Calculated properties

When the (10-11) surface plane of Y4RuIr2 intermetallic (space group R-3m) (8.1-Å-thick slab) is calculated with PET-OMAD-S (machine-learned potential), the surface energy σ is 1.33 J m-2.

When the (10-11) surface plane of ZnIr2Sn2 intermetallic (space group P-3m1) (12.4-Å-thick slab) is calculated with DFT (PBEsol), the surface energy σ is 1.20 J m-2.

When the (100) surface of YFe4As2 (space group P42/mnm) (10.7 Å film) is calculated with HISS (remark: doubtful: it includes the strain energy of another functional's geometry), the surface energy σ is 1.43 J m-2.

We ran DFT (PBEsol) on the (010) surface plane of Ni3Sb2As2 (space group P21/c) (12.7-Å-thick slab) and found that its surface energy σ is 0.97 J m-2.